DFT-r2SCAN run on 4H-SiC (space group P63mc), interstitial C next to interstitial O, 4H polytype, charge 0, C1 symmetry, atom: the defect's O, with 1 C and 2 Si as neighbours finished: single-atom spring constant k_max along the stiffest direction with all other atoms clamped = 51.8 eV/Å², middle eigenvalue of the on-site force-constant matrix with all other atoms held fixed = 26.8 eV/Å², smallest eigenvalue of the on-site force-constant matrix with all other atoms held fixed = 5.69 eV/Å²
PBE0-D3(BJ)//ωB97X-D3(BJ) run on the gas-phase addition WO2Cl2 + NH3 → WO(NH2)(OH)Cl2 (remark: not checked against measurements) finished: ΔH‡ (298 K, singlet path, vs. separated reactants) = 59.0 kJ/mol
B2GP-PLYP-D3(BJ)//ωB97X-D3(BJ) run on the gas-phase ion-pair formation e⁻ + GeH2(NMe2) → GeH2⁻ + NMe2⁺ + e⁻ (remark: not checked against measurements; a ground state's spin is unsure; the ion is taken intact, though it has a lower isomer) finished: minimum energy thermochemically required for the reaction at 0 K = 9.97 eV
HSE06 on r²SCAN geometries run on one excess Ru atom in organosilicate low-k dielectric (SiCOH) with 1/4 of bridges as CH2, εF = Eg/2, referenced to the VBM (remark: not checked against measurements; the glass is a bond-switching model) finished: q of the most stable charge state = 0.00 e
PBE0-D3(BJ)//ωB97X-D3(BJ) run on reaction of NbBr5 with Si2H6 to form Nb(SiH3)Br4 and SiH3Br in the gas phase (remark: not checked against measurements) finished: ΔH_rxn at 298 K = 6.8 kJ/mol
DFT-PBEsol run on platinum (Pt) (space group Fm-3m, cubic), isolated 4.07 nm thick (111) slab, 18 monolayers finished: relaxed interlayer distance between layers 1 and 2 from the top = 2.279 Å, relaxed interlayer distance between layers 2 and 3 from the top = 2.252 Å, relaxed interlayer distance between layers 3 and 4 from the top = 2.254 Å
DFT-HSE06 run on α-quartz SiO2 (space group P3221), B on Si's site next to P on Si's site, in its lowest form at each charge (remark: the supercell may bias an open shell's anisotropy; its two charges lie on unlike sites or axes; not checked against measurements) finished: CTL (+1/0) referenced to the valence band edge, cell volume changed hydrostatically by -1.5% = 0.715 eV, CTL (+1/0) referenced to the valence band edge, cell volume changed hydrostatically by +1.5% = 0.623 eV, Fermi level above EV at which the stable charge state changes between +1 and 0, with -2% biaxial strain in the (001) plane = 0.793 eV, Fermi level above EV at which the stable charge state changes between +1 and 0, with +2% biaxial strain in the (001) plane = 0.481 eV, Fermi level above EV at which the stable charge state changes between +1 and 0, for the lowest-energy defect orientation at -1% strain under uniaxial stress along [100] = 0.704 eV, Fermi level above EV at which the stable charge state changes between +1 and 0, for the lowest-energy defect orientation at +1% strain under uniaxial stress along [100] = 0.628 eV
r²SCAN ΔSCF run on amorphous In-Ga-Zn oxide (In:Ga:Zn = 3:1:2), O atom (of those within 4 Å) whose 1s level changes most at interstitial H (charge -1) (remark: not checked against measurements; a learned potential made the glass; without the cell's charged background, about 0.2 eV higher per unit of positive charge; some sites aren't minima in HSE06; some sites include a lasting rearrangement of the glass; most sites probably have a lower form) finished: mean O 1s core-level binding-energy shift over 22 sites (relative to the O mean in the defect-free film) = -0.26 eV, O 1s BE shift vs. the defect-free film's O mean (lowest of 22 sites) = -0.82 eV, maximum ΔEB(O 1s) over 22 sites, referenced to the mean for O in the defect-free film = 0.17 eV, O 1s core-level binding energy shift relative to the O average in the defect-free film, averaged over the 7 sites bonded to 2 In and 1 Ga = -0.16 eV, O 1s core-level binding energy shift relative to the O average in the defect-free film, averaged over the 4 sites bonded to 2 In and 1 Zn = -0.54 eV
PBE0-D3(BJ)//ωB97X-D3(BJ) run on gas-phase dissociative ionization e⁻ + RuCp(allyl) → Ru(allyl)⁺ + Cp + 2 e⁻ (remark: not checked against measurements) finished: minimum energy thermochemically required for the reaction at 0 K = 10.77 eV
DFT-HSE06 run on anatase (titanium(IV) oxide), N at the O position adjacent to N at the O position (NO–NO), most stable geometry for each charge state (remark: an unsure charge correction; the pair may not be bound; not checked against measurements) finished: E_f(strained) − E_f(unstrained) for q = -2 at EF = E_VBM, hydrostatic ΔV/V0 = +1.5% = -78 meV, formation energy at +2% (001) biaxial strain relative to the unstrained crystal, charge state -2, Fermi level at the valence band maximum = -338 meV, formation energy at +1% strain under [100] uniaxial stress relative to the unstrained crystal, charge state -2, energetically most favourable orientation, Fermi level at the valence band maximum = -64 meV
r²SCAN on r²SCAN+rVV10 geometries run on (Sr_Hf, V_O) defect pair at the 180° domain wall parallel to (100) in the polar orthorhombic Pca2₁ phase of HfO2, with the tetragonal pattern reversed and the polar layers in register, charge 0, defect at (0, 0, 0) and (0.25, -0.25, 0.25) of the non-polar parent's cell, 3-fold O site, one defect per 51 Å² of wall, wall moving with oxygen crossing the cation plane (remark: not checked against measurements) finished: energy barrier for moving the defect-free domain wall over the same wall area = 0.090 eV
harmonic transition-state theory on rev-vdW-DF2 run on elementary step HCOOH* → CHOH* + O* on EtCp-covered Ru(0001) (1.3 EtCp nm⁻²), cell cross-section 1.59 nm^2 (remark: this method missed its lab check on clean surfaces' barriers) finished: log10 of the forward rate constant in s⁻¹ at 200 °C = 6.1, log10 of the forward rate constant in s⁻¹ at 300 °C = 7.1, log10 of the forward rate constant in s⁻¹ at 400 °C = 7.9
rev-vdW-DF2 run on Ir(CH2CHCH2)(CO)3* → Ir(CH2CHCH2)(CO)2* + CO* on Al/Ir-terminated IrAl(110) (remark: this method missed its lab check) finished: Ea from the adsorbed reactant = 0.51 eV, ETS relative to the gas-phase reactant = -3.10 eV
PBEsol on r²SCAN geometries run on AlAs (space group F-43m), twin lamella three spacings thick on (111), both faces together (remark: not checked against measurements) finished: planar fault energy = 14.4 mJ/m²
optB88-vdW//PBE0-D3(BJ) run on gas-phase reaction CF2CO → CF2 + CO (remark: not checked against measurements) finished: enthalpy of reaction at 298 K = 47.9 kJ/mol
DFT-HSE06 run on wurtzite gallium mononitride, H interstitial defect adjacent to a Ga vacancy (H_i–V_Ga), charge 0, spin 1, about Cs symmetry, nucleus: Ga with 4 N at 1.93 to 1.94 Å, 1.94 Å from the atom with the most spin, mean of 2 alike (remark: the isotropic part lacks core polarization) finished: gallium-69 contact hyperfine constant = -48.0 MHz, ⁶⁹Ga anisotropic hyperfine parameter b (A∥ = a + 2b) = 1.86 MHz